Relaxed structures from a DFT study of the reaction O-Zr(NMe2)3* + OH → O-Zr(NMe2)2(NMeCH2)* + H2O (hydrogen abstraction by a radical; following O-H* + Zr(NMe2)4 → O-Zr(NMe2)3* + HNMe2; the grafted Zr is bonded to one O and one OH of the surface) on α-cristobalite SiO2(101) with 4.9 single silanols per nm²

They can include metastable forms and reference structures, such as a clean host or a free molecule. Learned potentials proposed many of the starting structures, and made any amorphous part.

A slab (C6H32N3O64Si32Zr, net moment 1 μB), relaxed in r2SCAN+rVV10 with the first 40 atoms held:
138
Lattice="12.8567 0 0 -2.0524 12.6918 0 0 0 30" pbc="T T F"
H 7.08 2.814 6
H 3.353 5.987 6
H -0.375 9.16 6
H 8.755 12.333 6
H 1.73 0.184 6.474
H 10.859 3.357 6.474
H 7.132 6.53 6.474
H 3.405 9.703 6.474
O 5.86 1.102 7.332
O 2.133 4.275 7.332
O 11.262 7.448 7.332
O 7.535 10.621 7.332
Si 6.589 2.542 7.355
Si 2.862 5.715 7.355
Si -0.866 8.888 7.355
Si 8.264 12.061 7.355
Si 2.254 0.295 7.843
O 9.267 0.518 7.774
Si 11.383 3.467 7.843
O 5.539 3.691 7.774
Si 7.656 6.64 7.843
O 1.812 6.864 7.774
Si 3.929 9.813 7.843
O 10.941 10.037 7.774
O 0 2.816 7.898
O 9.129 5.989 7.898
O 5.402 9.162 7.898
O 1.675 12.335 7.898
Si 5.232 0.017 8.345
O 2.383 1.84 8.29
Si 1.505 3.19 8.345
O 11.512 5.013 8.29
Si 10.634 6.363 8.345
O 7.785 8.186 8.29
Si 6.907 9.536 8.345
O 4.058 11.358 8.29
O 7.806 2.577 8.414
O 4.078 5.75 8.414
O 0.351 8.923 8.414
O 9.481 12.096 8.414
Si 9.101 1.72 8.846
O 10.409 2.669 8.867
Si 5.381 4.893 8.851
O 6.681 5.853 8.86
Si 1.651 8.066 8.854
O 2.955 9.018 8.862
Si 10.777 11.238 8.851
O -0.776 12.191 8.865
O 5.308 0.675 9.802
O 10.666 6.995 9.828
O 6.884 10.192 9.828
O 1.533 3.75 9.868
O 8.873 1.144 10.34
O 5.214 4.326 10.347
O 10.54 10.674 10.347
O 1.462 7.498 10.354
O 1.74 11.704 11.134
Si 4.546 0.442 11.196
O 9.235 5.288 11.225
Si 0.922 3.521 11.347
Si 10.005 6.713 11.265
O 5.491 8.498 11.254
Si 6.258 9.919 11.288
O 0.054 2.145 11.355
O 3.564 1.683 11.454
O 8.969 7.902 11.613
O -0.051 4.778 11.661
O 5.216 11.085 11.724
Si 9.359 1.327 11.867
Si 5.663 4.526 11.889
Si 1.939 7.749 11.885
Si 11.062 10.833 11.871
O -0.314 10.234 12.018
O 10.809 0.652 12.078
O 7.144 3.918 12.144
O 3.4 7.113 12.14
O 2.064 9.315 12.235
O 5.703 0.474 12.346
O 9.514 2.88 12.283
O 5.781 6.091 12.279
Si 1.216 10.7 12.318
O -1.719 12.385 12.327
Si 12.339 1.06 12.4
Si 8.693 4.272 12.373
O 11.16 6.721 12.396
Si 4.948 7.467 12.39
O 7.456 9.935 12.376
O 2.03 3.455 12.522
Si 8.753 9.042 12.742
Si 4.954 12.304 12.747
O 8.302 0.568 12.834
Si 3.422 2.625 12.792
O 4.609 3.746 12.807
Si -0.336 5.925 12.764
O 0.884 6.979 12.846
O 10.045 10.012 12.836
O 1.408 11.441 13.707
O 8.934 4.969 13.832
O 12.464 1.716 13.901
O 5.152 8.158 13.855
O 3.47 1.716 14.081
H 9.85 4.964 14.142
O -0.667 5.236 14.208
H 6.06 8.168 14.184
O 8.398 8.333 14.168
O 4.501 11.779 14.241
H 8.696 7.424 14.284
H 6.303 2.402 14.369
H -0.146 4.457 14.428
H 4.556 10.839 14.449
H 11.789 1.439 14.524
H 1.791 0.838 15.082
Zr 2.243 12.688 15.105
H -0.873 11.263 15.298
C 6.364 2.312 15.445
H 0.981 9.884 15.693
N 2.105 0.347 15.92
H 7.018 2.979 15.997
N 5.571 1.429 16.079
H 2.424 8.986 16.164
C -0.852 11.912 16.172
C 1.79 9.849 16.42
N 2.563 11.077 16.4
H -1.868 12.266 16.383
H 2.713 2.171 16.753
C 2.092 1.317 17.024
H 4.274 10.016 17.017
H -0.495 11.343 17.03
H 4.407 11.774 17.145
H 1.074 1.661 17.239
C 3.721 10.936 17.263
H 1.36 9.643 17.413
C 5.642 1.492 17.533
H 2.495 0.846 17.922
H 6.67 1.359 17.895
H 5.283 2.464 17.891
H 5.023 0.716 17.984
H 3.449 10.861 18.328

A slab (C6H32N3O64Si32Zr, net moment 1 μB), relaxed in r2SCAN+rVV10 with the first 40 atoms held:
138
Lattice="12.8567 0 0 -2.0524 12.6918 0 0 0 30" pbc="T T F"
H 7.08 2.814 6
H 3.353 5.987 6
H -0.375 9.16 6
H 8.755 12.333 6
H 1.73 0.184 6.474
H 10.859 3.357 6.474
H 7.132 6.53 6.474
H 3.405 9.703 6.474
O 5.86 1.102 7.332
O 2.133 4.275 7.332
O 11.262 7.448 7.332
O 7.535 10.621 7.332
Si 6.589 2.542 7.355
Si 2.862 5.715 7.355
Si -0.866 8.888 7.355
Si 8.264 12.061 7.355
Si 2.254 0.295 7.843
O 9.267 0.518 7.774
Si 11.383 3.467 7.843
O 5.539 3.691 7.774
Si 7.656 6.64 7.843
O 1.812 6.864 7.774
Si 3.929 9.813 7.843
O 10.941 10.037 7.774
O 0 2.816 7.898
O 9.129 5.989 7.898
O 5.402 9.162 7.898
O 1.675 12.335 7.898
Si 5.232 0.017 8.345
O 2.383 1.84 8.29
Si 1.505 3.19 8.345
O 11.512 5.013 8.29
Si 10.634 6.363 8.345
O 7.785 8.186 8.29
Si 6.907 9.536 8.345
O 4.058 11.358 8.29
O 7.806 2.577 8.414
O 4.078 5.75 8.414
O 0.351 8.923 8.414
O 9.481 12.096 8.414
Si 9.106 1.72 8.851
O 10.407 2.676 8.865
Si 5.379 4.893 8.852
O 6.681 5.849 8.863
Si 1.651 8.063 8.851
O 2.952 9.02 8.863
Si 10.78 11.238 8.853
O -0.776 12.194 8.863
O 5.226 0.687 9.814
O 1.528 3.822 9.827
O 10.658 6.998 9.826
O 6.918 10.185 9.824
O 1.468 7.454 10.336
O 10.578 10.662 10.349
O 8.923 1.141 10.351
O 5.2 4.324 10.353
O 0.073 2.157 11.248
O 9.21 5.329 11.247
O 5.492 8.496 11.23
O 1.731 11.697 11.185
Si 4.552 0.426 11.257
Si 0.862 3.574 11.271
Si 9.994 6.748 11.269
Si 6.27 9.914 11.271
O -0.157 4.786 11.6
O 8.973 7.952 11.606
O 3.558 1.628 11.665
O 5.233 11.093 11.655
Si 9.407 1.345 11.883
Si 5.672 4.532 11.888
Si 1.944 7.691 11.867
Si 11.085 10.853 11.878
O 10.874 0.733 12.14
O 7.141 3.913 12.145
O 3.416 7.08 12.132
O -0.303 10.233 12.085
O 2.069 9.259 12.193
O 5.756 0.436 12.346
O 9.514 2.907 12.272
O 5.802 6.096 12.272
Si 1.246 10.647 12.339
O -1.661 12.418 12.266
Si 12.424 1.108 12.383
O 2.008 3.595 12.407
Si 8.689 4.29 12.382
O 11.152 6.769 12.398
Si 4.959 7.467 12.372
O 7.439 9.946 12.388
Si -0.375 5.913 12.744
Si 8.759 9.081 12.748
Si 5.011 12.276 12.729
O 8.349 0.554 12.826
Si 3.341 2.765 12.813
O 4.619 3.764 12.837
O 0.893 6.914 12.826
O 10.035 10.067 12.835
O -0.215 1.784 13.85
O 8.916 4.967 13.85
O 5.179 8.171 13.83
O 1.561 11.308 13.751
H 6.178 1.975 14.132
H 0.677 1.725 14.219
H 9.825 4.934 14.179
O -0.717 5.199 14.169
H 6.089 8.151 14.159
O 8.4 8.368 14.17
O 4.656 11.631 14.208
O 3.029 2.141 14.262
H -0.3 4.351 14.35
H 8.774 7.496 14.334
H 4.891 10.704 14.356
H 3.753 1.827 14.882
H -0.456 12.4 14.854
C 6.264 1.875 15.211
H 7.203 1.357 15.441
Zr 2.458 11.738 15.495
H 6.323 2.882 15.635
H 3.25 8.113 15.741
H 1.72 9.004 15.733
N 5.102 1.175 15.757
C -0.592 12.148 15.907
H -1.341 11.343 15.963
C 2.665 8.874 16.272
H 1.032 0.332 16.42
N 3.382 10.135 16.359
N 0.665 11.742 16.495
H 5.306 9.284 16.575
C 5.201 0.909 17.101
C 4.639 10.015 17.058
H 5.155 10.979 17.089
H 2.42 8.482 17.27
H 6.126 1.129 17.628
H 4.291 0.801 17.681
C 0.503 11.319 17.868
H -0.219 10.494 17.952
H 4.496 9.681 18.096
H 1.456 10.98 18.282
H 0.131 12.138 18.504

A slab (C6H32N3O64Si32Zr, net moment 1 μB), relaxed in r2SCAN+rVV10 with the first 40 atoms held:
138
Lattice="12.8567 0 0 -2.0524 12.6918 0 0 0 30" pbc="T T F"
H 7.08 2.814 6
H 3.353 5.987 6
H -0.375 9.16 6
H 8.755 12.333 6
H 1.73 0.184 6.474
H 10.859 3.357 6.474
H 7.132 6.53 6.474
H 3.405 9.703 6.474
O 5.86 1.102 7.332
O 2.133 4.275 7.332
O 11.262 7.448 7.332
O 7.535 10.621 7.332
Si 6.589 2.542 7.355
Si 2.862 5.715 7.355
Si -0.866 8.888 7.355
Si 8.264 12.061 7.355
Si 2.254 0.295 7.843
O 9.267 0.518 7.774
Si 11.383 3.467 7.843
O 5.539 3.691 7.774
Si 7.656 6.64 7.843
O 1.812 6.864 7.774
Si 3.929 9.813 7.843
O 10.941 10.037 7.774
O 0 2.816 7.898
O 9.129 5.989 7.898
O 5.402 9.162 7.898
O 1.675 12.335 7.898
Si 5.232 0.017 8.345
O 2.383 1.84 8.29
Si 1.505 3.19 8.345
O 11.512 5.013 8.29
Si 10.634 6.363 8.345
O 7.785 8.186 8.29
Si 6.907 9.536 8.345
O 4.058 11.358 8.29
O 7.806 2.577 8.414
O 4.078 5.75 8.414
O 0.351 8.923 8.414
O 9.481 12.096 8.414
Si 9.107 1.72 8.852
O 10.407 2.678 8.864
Si 5.378 4.892 8.852
O 6.68 5.849 8.863
Si 1.651 8.063 8.852
O 2.952 9.021 8.863
Si 10.779 11.237 8.852
O -0.776 12.193 8.864
O 5.228 0.683 9.815
O 1.523 3.828 9.824
O 10.658 7.002 9.825
O 6.912 10.187 9.824
O 1.474 7.46 10.34
O 10.566 10.66 10.345
O 8.94 1.143 10.356
O 5.199 4.316 10.35
O 9.199 5.342 11.243
O 5.479 8.511 11.239
O 1.725 11.709 11.204
Si 4.544 0.439 11.256
O 0.075 2.168 11.256
Si 0.858 3.588 11.269
Si 9.988 6.757 11.265
Si 6.262 9.926 11.272
O 3.551 1.648 11.639
O -0.163 4.799 11.594
O 8.969 7.965 11.598
O 5.232 11.114 11.655
Si 9.414 1.359 11.891
Si 5.667 4.529 11.886
Si 1.942 7.7 11.873
Si 11.077 10.854 11.871
O 7.138 3.915 12.146
O -0.313 10.226 12.069
O 10.879 0.753 12.178
O 3.413 7.091 12.152
O 2.064 9.269 12.201
O 9.515 2.924 12.269
O 5.798 6.097 12.253
Si 1.228 10.651 12.345
O -1.661 12.419 12.253
O 5.744 0.459 12.351
Si 12.438 1.115 12.394
O 2.008 3.621 12.401
Si 8.682 4.302 12.381
O 11.143 6.778 12.397
Si 4.96 7.47 12.376
O 7.432 9.956 12.389
Si -0.382 5.923 12.741
Si 8.752 9.089 12.744
Si 5.004 12.3 12.721
O 8.344 0.572 12.827
Si 3.332 2.771 12.804
O 4.614 3.767 12.839
O 0.885 6.925 12.827
O 10.028 10.076 12.835
O 8.911 4.984 13.846
O 5.206 8.154 13.838
O 1.502 11.302 13.77
O -0.16 1.774 13.862
H 6.124 8.139 14.146
H 0.764 1.791 14.157
O 3.003 2.125 14.235
H 9.819 4.947 14.177
O -0.724 5.208 14.166
O 8.392 8.37 14.163
O 4.621 11.67 14.202
H 8.766 7.496 14.322
H 6.319 1.6 14.432
H -0.295 4.367 14.354
H 4.969 10.8 14.435
H 3.72 1.686 14.834
H -0.258 12.551 15.115
C 6.008 1.874 15.438
H 5.768 2.945 15.41
Zr 2.451 11.703 15.496
H 2.033 8.965 15.653
H 3.627 8.225 15.844
N 4.844 1.1 15.874
H -1.272 11.417 16.012
H 6.865 1.748 16.113
C -0.472 12.158 16.11
C 2.916 8.921 16.304
N 3.491 10.246 16.474
H 1.217 0.289 16.735
N 0.729 11.552 16.687
H 5.46 9.607 16.905
H 4.059 2.728 16.982
C 4.354 1.679 17.129
H 2.582 8.501 17.263
C 4.666 10.255 17.31
H 5.071 11.267 17.396
H 3.492 1.129 17.504
H 5.129 1.667 17.907
C 0.553 10.992 17.901
H 4.447 9.894 18.326
H 1.399 10.534 18.393
H -0.428 10.97 18.362
